compound & symmetry & system & method & remark & calculated direct gap E$_g$,dir [eV] & experimental value \\
\hline
ordered Na$_{0.5}$Li$_{0.5}$S & P6$_3$/mmc & (0001) biaxial strain, ε = -3% & GW (G₀W₀@PBE) & - & 2.180 & - \\
SiC & Imm2 & (001) biaxial strain, ε = -1.5% & DFT-PBE & doubtful: the gap is so narrow that the bands may be crossed or inverted & 0.933 & unstrained SiC (cubic, F-43m): smallest direct gap 6.0 eV (300 K) \\
Li2TaNbO6 & C2 & +2% uniaxial strain along [010] & PBE0@PBE & - & 6.548 & - \\
Ca4HfN4 & P-1 & +2% biaxial strain in the (100) plane, other dimensions held & RPBE & - & 1.352 & - \\